DFT results

CdTe (cadmium telluride) / PBEsol / harmonic mean of the directional hole effective masses: 0.140 m₀ / highest phonon frequency at q = 0 for the cell used in the calculation: 148.8 cm-1; vs measured: hole mass = 0.75 m_e (zincblende)
ScRuGa5 in P4/mmm, neutral Ga-on-Sc antisite, 28-atom cell / PBEsol / density of states N(E) averaged over approximately E_F ± 0.4 eV: 0.416 states/eV per atom